compound & space group & case & theory & remark & relative energy E_rel (reference: Pmm2 ordering) [meV/atom] \\
\hline
ordered GaAs0.25Sb0.75 & #42 & ordered, space group Amm2, 50% unlike pairs & vdW-DF & doubtful: it includes the strain energy of another functional's geometry & -1.304 \\
InGaAsSb & #6 & - & PBE0 & doubtful: it includes the strain energy of another functional's geometry & -0.814 \\
NbW3S8 & #194 & - & r2SCAN+SOC & doubtful: it includes the strain energy of another functional's geometry & -6.490 \\
Ga3AlP2As2 & #24 & - & DFT (PBE) & - & 0.421 \\